First-principles data

Ba2PmInS5 (Cmc21) was studied in DFT-HSE06 (remark: 4f levels left out), where its calculated E_gap equals 2.60 eV.